DFT results

We ran DFT (PBEsol) on ZnMgSSe (#156) (pressurized to 6 GPa) and found that its electron effective mass m* is 0.19 m₀.

When PbSnNa2I6 (#123) is calculated with DFT (PBEsol), the electron effective mass m* is 0.10 m₀.

We ran SCAN on In3GaO6 (R3) (-2.4% biaxial strain in the (0001) plane) and found that its electron effective mass m* is 0.21 m₀.

We ran GFN1-xTB (tight binding) on SnSi5C6 (#8) ((001) biaxial strain, ε∥ = +2.4%, ε⊥ = 0) (remark: doubtful) and found that its electron effective mass m* is 0.49 m₀.

When H12CuSnN2O6 (P-1) (+3% biaxial strain in the (100) plane) is calculated with r2SCAN+D3(BJ) (remark: doubtful), the electron effective mass m* is 3.69 m₀.

When TaLi7O6 (#146) (uniaxial strain ε = +3% along [0001]) is calculated with DFT (LDA), the electron effective mass m* is 2.14 m₀.

We ran DFT (PBE) on a free-standing 2D crystal of MoWTe4 and found that its electron effective mass m* is 0.42 m₀.

When rhombohedral perovskite TiHgO3 (#167) is calculated with AM05, the electron effective mass m* is 0.42 m₀.

When WTiO5 (#6) (pressurized to 5 GPa) is calculated with DFT (PBEsol) (remark: doubtful), the electron effective mass m* is 0.69 m₀.

When SnSiGe2O8 (#10) ([001]–[010] shear strain: +1.12%) is calculated with r2SCAN+D3(BJ) (remark: doubtful: the differences between the cells may be largely numerical noise or rounding), the electron effective mass m* is 0.26 m₀.

We ran PBE+D3 on BiSb3Se3Te3 (R3m) (-1.6% uniaxial strain along [100]) (remark: doubtful: the gap is so narrow that the bands may be inverted) and found that its electron effective mass m* is 0.10 m₀.

When a free-standing 2D crystal of GaIn3Se3S (under an in-plane biaxial strain of +2.4%) is calculated with revPBE+D3(BJ), the electron effective mass m* is 0.19 m₀.

We ran DFT (PBEsol) on CsBSe3 (#14) (uniaxial strain ε = -2% along [010]) (remark: doubtful: the differences between the cells may be largely numerical noise or rounding) and found that its electron effective mass m* is 1.02 m₀.

We ran TPSS on Sc5InN6 (#187) and found that its electron effective mass m* is 0.59 m₀.

We ran PBE+D3 on GaAl3O6 (R3) (+2.4% biaxial strain in the (0001) plane) and found that its electron effective mass m* is 0.34 m₀.

When V2HgCdO7 (#5) is calculated with AM05, the electron effective mass m* is 1.30 m₀.

We ran rev-vdW-DF2 on GeSc2Se2Te2 (#44) and found that its electron effective mass m* is 0.43 m₀.

When Zn5CdSeTe5 (#156) ((11-20) plane strained biaxially by +0.8%) is calculated with DFT (PBEsol), the electron effective mass m* is 0.08 m₀.

We ran DFT (PBE) on W4Se7Te (#156) ((0001) plane strained biaxially by -4.5%) and found that its electron effective mass m* is 0.36 m₀.

We ran PBE+D3(BJ) on ZnCdSSe (#25) (pressurized to 1 GPa) and found that its electron effective mass m* is 0.11 m₀.

When ottemannite Sn2S3 ((010) plane strained biaxially by +2%) is calculated with DFT (LDA) (remark: doubtful), the electron effective mass m* is 0.83 m₀.

When BiCdO2Cl (#11) (uniaxial strain ε = +0.5% along [001]) is calculated with PBE+D3(BJ), the electron effective mass m* is 0.67 m₀.

We ran DFT (PBE) on Sc2InAl2N5 (R-3m) (+4.5% shear strain between [11-20] and [1-100]) (remark: doubtful) and found that its electron effective mass m* is 0.39 m₀.

When HfLi8O6 (#148) is calculated with mBJ, the electron effective mass m* is 2.22 m₀.

We ran DFT (r2SCAN) on AlInMgO4 (#160) and found that its electron effective mass m* is 0.32 m₀.

In experiments on TlBr (Pm-3m), the electron mass is 0.52 m_e (polaron mass, cyclotron resonance). We ran DFT (PBE) on orthorhombic TlBr (remark: doubtful) and found that its electron effective mass m* is 0.27 m₀.

We ran DFT (PBE) on K2ClBr (#123) (pressurized to 1.5 GPa) and found that its electron effective mass m* is 0.41 m₀.

We ran DFT (r2SCAN) on MgCsF3 (#221) (uniaxial strain ε = +3% along [111]) and found that its electron effective mass m* is 0.44 m₀.

We ran AM05 on SnBi2CaO6 (#148) ((0001) plane strained biaxially by -1.5%) and found that its electron effective mass m* is 0.54 m₀.

We ran DFT (PBEsol) on Zn8S2Se3Te3 (#6) ((001) plane strained biaxially by -1.5%) (remark: doubtful: the gap is so narrow that the bands may be inverted) and found that its electron effective mass m* is 0.07 m₀.

We ran DFT (r2SCAN) on MoZnCa2O6 (#87) and found that its electron effective mass m* is 2.08 m₀.

When YLaTaNbO8 (P2) is calculated with DFT (r2SCAN) (remark: doubtful), the electron effective mass m* is 3.06 m₀.